DFT results

| Formula | Space group | Case | Method | Computed band gap [eV] |
|---|---|---|---|---|
| MgFeF6 | R-3 | +2.4% biaxial strain in the (0001) plane, other dimensions held | OFR2 | 0.00 |